DFT results

crystal  symmetry  system  functional  CBM depth below vacuum [eV]
AgPtTeO6  C2/c  (001) surface, ending in half a plane of Ag over 3 O, from the bulk band edges  r2SCAN  6.3